First-principles data

[DFT (PBEsol)] TiW₂CuCo₈ in P3m1: formation energy from the elements = -0.06 eV per atom
[DFT (PBEsol)] Y3TaO7 in Cmcm, -3% biaxial strain in the (010) plane, other dimensions held: calculated lowest direct bandgap = 3.285 eV
[HSE06 hybrid DFT] Sc₄Mn₂Fe₂Si₃Ge in Pm, (010) in-plane biaxial strain of -3%: calculated bandgap = 0.00 eV
[HSE06+D3] AlNbF₈ in Amm2: calculated lowest direct bandgap = 6.466 eV, median photon energy hν for optical transitions = 13.49 eV